Calculated properties

According to PET-OMat-S (machine-learned potential), HfZrCuAl (F-43m) has an elastic stiffness constant C11 of 69.04 GPa, an elastic stiffness constant C12 of 100.2 GPa and an elastic stiffness constant C44 of -25.02 GPa.